| Formula | Symmetry | System | Functional | Remark | Result |
|---|---|---|---|---|---|
| AgMgO$_{2}$PS$_{2}$ | C2, #5 | - | HSE06 | - | V/N 19.1 Å³/atom |
| GaLu$_{2}$Si$_{2}$ | Immm, #71 | - | HSEsol+SOC | - | theoretical bandgap 0.00 eV |
| Fe6IrSi | R-3m | - | PBEsol+DMFT | - | max. long-lived d moment (PM state) 2.227 μ_B; instantaneous d-shell moment (maximum over sites) 2.566 μ_B |
| Sc$_{2}$SeSi | R$\bar{3}$m, #166 | constrained to the Sc$_{2}$SiS lattice | LAK | - | average DOS within approximately ±0.2 eV of the Fermi level 0.190 states/eV per atom; average band velocity magnitude at E$_{F}$ 5.829 10⁵ m/s |
| SrAg2S2 | I4/mmm | - | PBEsol | - | polycrystalline shear modulus in the Voigt-Reuss-Hill approximation 19.19 GPa; modulus of elasticity (Hill average) 52.69 GPa; C$_{11}$ 116.1 GPa; C$_{12}$ 49.12 GPa; C$_{13}$ 44.30 GPa |
| C$_{18}$H$_{4}$F$_{4}$N$_{4}$S$_{4}$ | P$\bar{1}$, #2 | - | rVV10 | - | hole effective mass m$_{h}$* harmonically averaged over directions 2.829 m_e |
| Ga$_{3}$Mg$_{3}$Ni$_{2}$Pd | P$\bar{6}$, #174 | ε = +2% along [11$\bar{2}$0], all other strain components zero | r2SCAN | - | average DOS within approximately ±0.2 eV of the Fermi level 0.439 states/eV per atom; uniaxial stress σ (positive in tension) 3.329 GPa |
| AsCoO$_{4}$ | C2/m, #12 | - | RPA@r2SCAN | - | E$_{form}$ -1.25 eV atom⁻¹ |
| La$_{4}$SbScSe$_{2}$ | P2/m, #10 | constrained to the La$_{4}$BiSbSe$_{2}$ lattice | PBEsol | - | theoretical bandgap 0.00 eV |
| Hg2SiS4 | I-42m | - | PBEsol+D3(BJ) | - | theoretical E$_{g}$ (direct) 1.332 eV |
| C$_{2}$Cl$_{16}$Si$_{6}$ | P$\bar{1}$, #2 | under an applied pressure of 3 GPa | HSE06+D3(BJ) | - | theoretical E$_{g}$ (direct) 5.800 eV |
| Ge$_{2}$Ir$_{2}$U | I4/mmm, #139 | biaxially strained by +3% in the (001) plane, cell otherwise fixed | v2-sregTM | not the ground state | average DOS within approximately ±0.2 eV of the Fermi level 1.616 states/eV per atom; spin polarization P close to the Fermi level 74.48 %; maximum local spin moment 2.322 μ_B |